DFT results

compound  symmetry  case  functional  remark  workfunction [eV]
Mg2Pd2Ga3  -  (001)-oriented slab, about 12 Å thick (on the ordered crystal's own axes)  PBEsol  -  4.08
SrCaAg (001) surface  C2/m  21.7 Å film  r²SCAN+SOC  -  2.75
WMoS2Se2  -  Sb-for-Se substitution (SbSe) (next to 2 Mo and 1 W) in a sheet, 1 in 12  LDA  doubtful  6.14
Rh5Al  -  (101) film, about 11 Å thick ({331} on the underlying cubic axes), with Ir for the outermost Rh  HSE06  -  4.92
Ti3Zn2O  -  (001)-oriented slab, about 8 Å thick (on the ordered crystal's own axes), with Zr for the outermost Ti  r²SCAN  -  3.38
Pd2AsTe (010) surface  P21/c  6.4 Å film  PBEsol  -  4.88
Co5NiGa6  -  (010)-oriented slab, about 12 Å thick ({110} on the underlying cubic axes), with Fe for the outermost Co  r²SCAN  doubtful  4.54
BaAu2GaAl (100) surface  P4/nmm  4.6 Å film  HISS  -  3.32
Ni2GaS3  Cc  (010) surface, 10.8 Å film  PBEsol  -  5.45
CuGe2P3 (010) surface  Imm2  11.3 Å film  r²SCAN  -  4.93
ZrSbSe (100) surface  Immm  5.6 Å film  r²SCAN  -  3.52
V2Ir3Al (110) surface  P4/mmm  7.9 Å film  r²SCAN+SOC  -  4.89
AgCuAu2Sn2 (110) surface  Cmme  5.3 Å film  r²SCAN  -  4.47
Ag4Al3 (001) surface  I4/mmm  13.9 Å film  r²SCAN+D4  -  4.71
LaRhSb2 (101) surface  P4/nmm  12.0 Å film  rev-vdW-DF2  -  4.25
PdHg  P213  (001) surface, 7.8 Å film  r²SCAN+D3(BJ)-ATM+SOC  -  4.59